Within r²SCAN+U+rVV10, Rb2NiMnBr6 in Fm-3m is found to have a d_NN(Ni–Br) of 2.56 Å, a d_NN(Mn–Br) of 2.65 Å and a d_NN(Rb–Br) of 3.69 Å.
Within r²SCAN+U, Na2Ni2CoO6 in C2/m is found to have a d_NN(Co–O) of 1.86 Å, a d_NN(Ni–O) of 1.88 Å and a d_NN(Na–O) of 2.33 Å.